Computed values

| Formula | Symmetry | System | Functional | Remark | Result |
|---|---|---|---|---|---|
| AgCNS | R3m | under uniaxial strain of +1.5% in the [1-100] direction, other dimensions fixed | PBEsol | - | lowest zone-centre optic mode frequency (negative when imaginary) 67.39 cm^-1; average ε∞ 3.758; n∞ (orientational average) 1.938 |
| ScZrPSe | R3m | - | LDA (VWN) | - | calculated band-gap energy 0.00 eV |
| Fe2Pd3Cu | P4/mmm | - | PBEsol | - | transverse sound velocity vt of the polycrystalline aggregate 2.681 km/s; Debye temperature derived from elastic moduli 379.0 K |
| KNa2H3F6 | C2/m | - | PBEsol | - | electron effective mass 0.62 m₀ |
| CsRbK2ZnSb2 | R3m | - | HSE06 | - | theoretical density 2.994 g/cc; average distance from each atom to its closest neighbor 3.211 Å; lattice parameter a 6.166 Å; unit cell dimension c 30.59 Å; average first-shell bond length around the Sb site 2.491 Å |
| NbNi2Ga | P4/mmm | - | PBEsol | - | bulk modulus K 197 GPa |
| Ti4Pt4Pb3Si | Amm2 | - | PET-OMAD-S (machine-learned potential) | - | bulk modulus K 141 GPa |
| Y3LiAl3Ge2 | P-62m | - | HSE03 | - | calculated band-gap energy 0.00 eV |
| HgZn5Te6 | P3m1 | - | r2SCAN | - | calculated band-gap energy 0.93 eV |
| YTiF6 | Fm-3m | - | r²SCAN+rVV10 | - | net spin moment 0.12 μB/atom |
| ErSBr | Pmmn | - | r²SCAN+D3(BJ) | - | V/N 28.5 Å3/atom |
| Ni2CuAl3 | Cmmm | - | EAM (force field) | without LO-TO splitting | ω_max(Γ) 312 cm^-1 |